DFT results

NH₃(ads) on C₆H₆-precovered Mo(321) with a C₆H₆ areal density of 1.2 × 10^14 cm⁻², periodic surface cell of 1.67 square nanometres
functional: rev-vdW-DF2
remark: this method missed its lab check on clean surfaces; the clean surface's cell may differ in width
shift in adsorption energy vs. the clean surface (positive if weaker): 0.10 eV